crystal  space group  method  remark  result
L10 AgAu  -  r²SCAN  -  atomic volume 17.4 A^3/atom
AgMg  R-3m, No. 166  EAM (force field)  doubtful: it relaxed to a cell whose proportions differ from the given one's by over 8%  elastic stiffness constant C44 15.32 GPa; ν_VRH 0.363; polycrystalline longitudinal sound velocity 4.002 km/s; vt (polycrystal) 1.858 km/s; θD from elastic constants 231.6 K
Cu2ZnSnS3Se  C2, No. 5  r²SCAN  -  calculated density 4.901 g/cm³; nearest-neighbor distance averaged over all atoms 2.333 Å; cell length a 7.741 Å; length of lattice vector b 10.96 Å; c-axis length 7.767 Å; lattice parameter β (conventional cell) 90.05 degrees
ordered InP0.5As0.5  P3m1, No. 156  PET-OMat-S+D3(BJ) (machine-learned potential)  -  VRH shear modulus G 27.37 GPa; Young's modulus (Voigt–Reuss–Hill average) 70.91 GPa; elastic stiffness constant C11 96.47 GPa; elastic stiffness constant C12 44.17 GPa; elastic stiffness constant C13 30.63 GPa; elastic stiffness constant C33 116.7 GPa
ordered Sc0.75Al0.25N  P-43m, No. 215  r²SCAN  without LO-TO splitting  top zone-centre optical mode 639 cm^-1
Ge3C  P-4m2, No. 115  LDA  -  wavenumber of the lowest-lying optical phonon at the Brillouin zone centre (negative if imaginary) 67.29 cm^-1
La3LuO6  Cm  PBE  doubtful  average electron effective mass 1.84 m0
Pd2Ni2GeSi3  Pm, No. 6  PET-OMat-S (machine-learned potential)  -  incompressibility 142 GPa